We ran rev-vdW-DF2 on the reaction Co(Cp)* → Co* + (Cp)* on Co/Si-terminated CoSi(100) (remark: a much lower path may exist; DFT didn't follow the whole path) and found that its length of the breaking Co-C bond in the transition state is 2.80 Å, its abs(ν_imag) at the TS, rigid slab is 84 cm⁻¹, its net Bader charge of the adsorbate at the transition state is -0.43 e and its change in forward activation energy on including zero-point energy is -0.09 eV. We ran rev-vdW-DF2 on the reaction Co(CH2CHCH2)(CO)2* → Co(CO)2* + CH2CHCH2* on Co(0001) and found that its length of the breaking Co-C bond in the transition state is 2.19 Å, its abs(ν_imag) at the TS, rigid slab is 53 cm⁻¹, its net Bader charge of the adsorbate at the transition state is -1.36 e and its change in forward activation energy on including zero-point energy is -0.07 eV. When Co(CO)2* dissociation into Co(CO)* and CO* on the Al/Co-terminated CoAl(110) surface is calculated with rev-vdW-DF2, the length of the breaking Co-C bond in the transition state is 2.86 Å, the abs(ν_imag) at the TS, rigid slab is 91 cm⁻¹, the net Bader charge of the adsorbate at the transition state is -1.57 e and the change in forward activation energy on including zero-point energy is -0.04 eV.